Computed values

Calculations on orthorhombic Mn3Sb2O4I4 (space group Cmce) with r2SCAN+U+rVV10 yield a magnetic moment of 0.00 μB per atom.